First-principles data

According to r²SCAN, La$_3$TaO$_7$ in P-1 has a mean phonon frequency (La) of 139 cm-1, a mean phonon frequency (Ta) of 169 cm-1 and a mean phonon frequency (O) of 382 cm-1.